{"compound": "Ga5RuSc", "space_group": "P4/mmm, tetragonal", "method": "PBEsol", "density of states within about 0.4 eV of the Fermi level [states/eV per atom]": 0.367}
{"compound": "Cu7Sc3Zn2", "space_group": "R-3m, rhombohedral", "system": "Ag_{Cu} (7-fold site), 14.3% Ag", "method": "PBEsol", "density of states within about 0.4 eV of the Fermi level [states/eV per atom]": 0.693}